First-principles data

Formula & Symmetry & System & Theory & Remark & Result & experiment \\
\hline
PbBi2TiO6 & R3 & on the lattice of PbBi2ZrO6 & HLE17 & - & computed band gap 2.6 eV & - \\
Mg2ZnN2 & C2/m & - & HSE06 & - & Debye characteristic temperature from elastic data 509.9 K & - \\
Re2CoGa & F-43m & on the lattice of Mn2CoGa & PBEsol+SOC & - & magnetization M 0.4 μ_B/atom & - \\
PbB2ZrS3O3 & P1 & - & r2SCAN & - & static dielectric constant 17 & - \\
Y2IrSi & Amm2 & +2% uniaxial strain along [001], other dimensions held & r2SCAN & without LO-TO splitting & highest Γ-point phonon frequency 319 cm-1 & - \\
Y2ZrCu3 & P-3m1 & - & PBEsol & - & C33 130.4 GPa; C44 29.08 GPa; intraband plasma frequency ωp (isotropic average) 3.968 eV; ab-plane unscreened plasma frequency 4.167 eV; c-axis Drude plasma frequency 3.535 eV; ⟨ρλ⟩ (orientational average) 10.75 10⁻¹⁶ Ω m² & - \\
MoNi5 & P-62m & - & r2SCAN & - & theoretical density 9.644 g cm⁻³; nearest-neighbor distance averaged over all atoms 2.489 Å; a-axis length 4.363 Å; cell length c 4.068 Å; Mo-site bond length averaged over the 12 nearest neighbours 2.523 Å & - \\
AgZnVO4 & I-4 & - & BLYP & doubtful: it includes the strain energy of another functional's geometry & ΔEf -1.8 eV/atom & - \\
Ba3Hf2ZrO9 & Cmmm & - & SCAN & doubtful: it includes the strain energy of another functional's geometry & ΔEf -3.7 eV/atom & - \\
LuAlO3 & P21/m & - & LDA & without LO-TO splitting & highest Γ-point phonon frequency 798 cm-1 & - \\
Ga2AlIn2As5 & R3m & - & TM & - & ΔEf -0.2 eV/atom & - \\
ScGaAl2N4 & Cmmm & -1.2% uniaxial strain along [100] & PBEsol & - & E_strained − E_unstrained 1.726 meV/atom; uniaxial normal stress (compression negative) -4.901 GPa & - \\
cubic CdO2 & Pa-3 & - & r2SCAN & - & a-axis length 5.313 Å; theoretical density 6.395 g cm⁻³; nearest-neighbor distance averaged over all atoms 1.760 Å; shortest bond length from Cd to its first coordination sphere 2.309 Å; first-shell Cd bond distance (max.) 2.309 Å & a = 5.313 Å (cubic) \\
antifluorite dicalcium silicide & - & +4.5% uniaxial strain along [001] & M05 & - & computed smallest direct gap 1.627 eV & unstrained Ca2Si (Pnma): band gap 0.9 eV (298 K) \\
FePtNi2 & F222 & - & HISS & - & computed band gap 0.0 eV & - \\
Ta2CoRu5 & I4/mmm & - & r²SCAN+rVV10 & - & density of electronic states g(E) within roughly 0.4 eV on either side of the Fermi level 1.060 states/eV per atom & - \\
cesium hexafluoroiodate(V) & R-3 & +2% biaxial strain in the (10-10) plane & evGW0@r²SCAN & - & computed band gap 7.4 eV & - \\
Ca2IrRhN2 & Pmmm & on the lattice of Sr2IrRhN2 & PET-OMat-S (machine-learned potential) & without LO-TO splitting & highest Γ-point phonon frequency 837 cm-1 & - \\
Ba3CaSi8 & R32 & - & SCAN & doubtful: it includes the strain energy of another functional's geometry & mixing enthalpy with respect to P4332 BaSi2 and P4332 CaSi2 6.374 meV/atom & - \\
La6IrO12 & R-3 & +1.6% uniaxial strain along [0001] & HSE06 & - & avg. transverse strain εT -0.450 % & - \\
VAu3 & I4/mmm & - & SevenNet-l3i5 (machine-learned potential) & not the ground state; doubtful: it relaxed to a cell whose proportions differ from the given one's by over 8% & frequency of the lowest Γ-point optical mode (negative values denote imaginary frequencies) 80.14 cm-1 & - \\
Nb2Cu & P21/m & - & PET-MAD-S 1.6 (machine-learned potential) & - & volume 16 Å³/atom & - \\
B1 magnesium selenide & - & - & LDA & - & computed band gap 1.7 eV & MgSe (zincblende, F-43m): band gap 4.0 eV \\
Al2NP & P3m1 & at 7.5 GPa & PBEsol & without LO-TO splitting & highest Γ-point phonon frequency 680 cm-1 & - \\
SrLaGa4 & I-4m2 & - & PBEsol & - & in-plane ρλ product 14.88 10⁻¹⁶ Ω m²; ρλ product along [001] 23.30 10⁻¹⁶ Ω m²; Poisson's ratio (Voigt–Reuss–Hill average) 0.261 & - \\
Zr2SSe2Te & Pm & +0.8% uniaxial strain along [001] & HSE06+D3(BJ) & doubtful: the gap is so narrow that the bands may be crossed or inverted & computed smallest direct gap 0.442 eV & - \\
TaNiGa & F-43m & - & optB88-vdW & - & volume 16 Å³/atom & - \\
MnFe2Al3 & P4/mmm & - & PET-OMat-S (machine-learned potential) & - & VRH shear modulus G 81.37 GPa; Young's modulus (Voigt–Reuss–Hill average) 207.8 GPa; C11 224.2 GPa; C12 111.7 GPa; C13 133.9 GPa; C33 190.4 GPa & - \\
Li2MgGeTe4 & I-4 & +2% biaxial strain in the (001) plane, other dimensions held & r²SCANh & - & computed smallest direct gap 2.162 eV & - \\
LaFCl2 & C2/c & - & HSE06 & - & ΔEf -3.2 eV/atom & - \\
BaLa2YRu & P4/mmm & - & PBEsol & without LO-TO splitting & highest Γ-point phonon frequency 154 cm-1 & - \\
TaRuPt4 & F-43m & - & HSE06 & - & magnetization M 0.2 μ_B/atom & - \\